Calculated properties

EAM (force field) run on W5Ni [Cmmm] finished: shear modulus (Hill average) = 129.9 GPa, Young's modulus (Hill average) = 333.4 GPa, Poisson's ratio (Hill average) = 0.284, longitudinal speed of sound in a polycrystal = 4.941 km/s, transverse speed of sound in a polycrystal = 2.715 km/s, elastic Debye temperature = 362.5 K
SevenNet-0 (machine-learned potential) run on InGeTe2 [P4/mmm] finished: shear modulus (Hill average) = 24.11 GPa, Young's modulus (Hill average) = 62.44 GPa, elastic constant C11 = 80.51 GPa, elastic constant C12 = 54.65 GPa, elastic constant C13 = 15.03 GPa, elastic constant C33 = 126.2 GPa
PET-OMAD-S (machine-learned potential) run on Ca5Cd4Al [P4/mmm] finished: shear modulus (Hill average) = 19.98 GPa, Young's modulus (Hill average) = 50.74 GPa, elastic constant C11 = 49.27 GPa, elastic constant C12 = 30.38 GPa, elastic constant C13 = 30.34 GPa, elastic constant C33 = 49.83 GPa
SevenNet-0 (machine-learned potential) run on Ni7Sb [P-6m2] finished: shear modulus (Hill average) = 54.18 GPa, Young's modulus (Hill average) = 149.2 GPa, elastic constant C11 = 279.7 GPa, elastic constant C12 = 179.8 GPa, elastic constant C13 = 148.8 GPa, elastic constant C33 = 312.6 GPa
SevenNet-0 (machine-learned potential) run on KHF2 [R-3m] finished: shear modulus (Hill average) = 3.84 GPa, Young's modulus (Hill average) = 10.77 GPa, elastic constant C11 = 22.32 GPa, elastic constant C12 = 11.41 GPa, elastic constant C13 = 17.04 GPa, elastic constant C33 = 41.00 GPa
MEAM (force field) run on CoNi5 [C2/m] finished: shear modulus (Hill average) = 93.10 GPa, Young's modulus (Hill average) = 241.0 GPa, Poisson's ratio (Hill average) = 0.294, longitudinal speed of sound in a polycrystal = 5.992 km/s, transverse speed of sound in a polycrystal = 3.236 km/s, elastic Debye temperature = 483.9 K
r2SCAN run on InAl2Sb3 [Imm2] finished: shear modulus (Hill average) = 28.86 GPa, Young's modulus (Hill average) = 72.99 GPa, Poisson's ratio (Hill average) = 0.265, Vickers hardness (empirical estimate) = 4.358 GPa, longitudinal speed of sound in a polycrystal = 4.367 km/s
PET-OMAD-S (machine-learned potential) run on BeHgSiSe4 [I-4] finished: shear modulus (Hill average) = 26.10 GPa, Young's modulus (Hill average) = 65.42 GPa, elastic constant C11 = 65.88 GPa, elastic constant C12 = 30.22 GPa, elastic constant C13 = 34.22 GPa, elastic constant C33 = 69.43 GPa
SevenNet-l3i5 (machine-learned potential) run on LuSbO4 [P2/c] finished: shear modulus (Hill average) = 64.73 GPa, Young's modulus (Hill average) = 167.5 GPa, Poisson's ratio (Hill average) = 0.293, longitudinal speed of sound in a polycrystal = 5.314 km/s, transverse speed of sound in a polycrystal = 2.873 km/s, elastic Debye temperature = 408.9 K
r2SCAN run on GaBP2 [P-4m2], on the lattice of GaBAs2 finished: shear modulus (Hill average) = 71.43 GPa, Young's modulus (Hill average) = 155.1 GPa, elastic constant C11 = 157.8 GPa, elastic constant C12 = 4.94 GPa, elastic constant C13 = 18.91 GPa
PET-OMat-S (machine-learned potential) run on NbRhCu2Ni2 [Imm2] finished: shear modulus (Hill average) = 84.35 GPa, Young's modulus (Hill average) = 222.0 GPa, Poisson's ratio (Hill average) = 0.316, longitudinal speed of sound in a polycrystal = 5.700 km/s, transverse speed of sound in a polycrystal = 2.958 km/s, elastic Debye temperature = 423.1 K
r2SCAN run on rock-salt barium monoxide finished: shear modulus (Hill average) = 37.40 GPa, Young's modulus (Hill average) = 96.43 GPa, elastic constant C11 = 132.5 GPa, elastic constant C12 = 48.10 GPa, elastic constant C44 = 34.52 GPa [measured: shear modulus 36.7 GPa, C11 125.7 GPa (single crystal, 293 K, ultrasonic), C12 48.1 GPa (single crystal, 293 K, ultrasonic), C44 34.4 GPa (cubic, single crystal, 298 K)]
PBEsol run on TaMoW6 [Cmmm] finished: shear modulus (Hill average) = 142.6 GPa, Young's modulus (Hill average) = 370.2 GPa, Poisson's ratio (Hill average) = 0.298, longitudinal speed of sound in a polycrystal = 5.233 km/s, transverse speed of sound in a polycrystal = 2.807 km/s, elastic Debye temperature = 371.7 K
PET-OMat-S (machine-learned potential) run on Sc3Pb7 [Cmmm] finished: shear modulus (Hill average) = 14.28 GPa, Young's modulus (Hill average) = 39.07 GPa, Poisson's ratio (Hill average) = 0.368, longitudinal speed of sound in a polycrystal = 2.665 km/s, transverse speed of sound in a polycrystal = 1.217 km/s, elastic Debye temperature = 135.6 K
PET-OMat-S (machine-learned potential) run on MnCo2Pd9 [P4/mmm] finished: shear modulus (Hill average) = 59.92 GPa, Young's modulus (Hill average) = 158.6 GPa, elastic constant C11 = 196.3 GPa, elastic constant C12 = 128.0 GPa, elastic constant C13 = 126.4 GPa, elastic constant C33 = 194.9 GPa
PET-OMat-S (machine-learned potential) run on Ru3Co2NiAl2 [P4/mmm] finished: shear modulus (Hill average) = 79.91 GPa, Young's modulus (Hill average) = 211.2 GPa, elastic constant C11 = 296.0 GPa, elastic constant C12 = 103.0 GPa, elastic constant C13 = 187.3 GPa, elastic constant C33 = 235.4 GPa
PBEsol run on ordered Mg0.75Zn0.25Se0.75Te0.25 [Pmm2], on the lattice of Cd3ZnSe3Te finished: shear modulus (Hill average) = 17.27 GPa, Young's modulus (Hill average) = 45.07 GPa, Poisson's ratio (Hill average) = 0.305, longitudinal speed of sound in a polycrystal = 4.072 km/s, transverse speed of sound in a polycrystal = 2.157 km/s
PET-OMat-S (machine-learned potential) run on Ti3RuZn2 [I4/mmm], I4/mmm order with 67% unlike pairs finished: shear modulus (Hill average) = 39.87 GPa, Young's modulus (Hill average) = 109.0 GPa, highest zone-centre vibration of the computed cell = 290.4 cm⁻¹, energy relative to the P4/mmm order = 45.71 meV/atom, Poisson's ratio (Hill average) = 0.367, longitudinal speed of sound in a polycrystal = 5.284 km/s
r2SCAN run on Sr2AgSb [Fm-3m] finished: shear modulus (Hill average) = 24.01 GPa, Young's modulus (Hill average) = 59.14 GPa, elastic constant C11 = 77.36 GPa, elastic constant C12 = 16.43 GPa, elastic constant C44 = 20.46 GPa
MACE-MPA-0 (machine-learned potential) run on NaTi2PbO6 [C2/c] finished: shear modulus (Hill average) = 20.84 GPa, Young's modulus (Hill average) = 56.05 GPa, Poisson's ratio (Hill average) = 0.344, longitudinal speed of sound in a polycrystal = 4.427 km/s, transverse speed of sound in a polycrystal = 2.156 km/s, elastic Debye temperature = 288.5 K
EAM (force field) run on Ag2CuAl4 [R3m] (remark: doubtful: it relaxed to a cell whose proportions differ from the given one's by over 8%) finished: shear modulus (Hill average) = 32.88 GPa, Young's modulus (Hill average) = 89.44 GPa, elastic constant C11 = 169.8 GPa, elastic constant C12 = 90.00 GPa, elastic constant C13 = 76.06 GPa, elastic constant C33 = 141.4 GPa
EAM (force field) run on Ta5Al [Cmmm] (remark: doubtful: it relaxed to a cell whose proportions differ from the given one's by over 8%) finished: shear modulus (Hill average) = 56.56 GPa, Young's modulus (Hill average) = 151.8 GPa, Poisson's ratio (Hill average) = 0.342, longitudinal speed of sound in a polycrystal = 4.076 km/s, transverse speed of sound in a polycrystal = 1.995 km/s, elastic Debye temperature = 253.9 K
vdW-DF2 run on ordered Cd0.25Hg0.75Te [R3m] finished: shear modulus (Hill average) = 9.28 GPa, Young's modulus (Hill average) = 24.95 GPa, elastic constant C11 = 42.36 GPa, elastic constant C12 = 20.63 GPa, elastic constant C13 = 17.45 GPa, elastic constant C33 = 44.90 GPa
PBEsol+D3 run on ordered Mg0.5Hg0.5SnP2 [I-4] finished: shear modulus (Hill average) = 28.93 GPa, Young's modulus (Hill average) = 76.54 GPa, elastic constant C11 = 95.90 GPa, elastic constant C12 = 61.28 GPa, elastic constant C13 = 59.59 GPa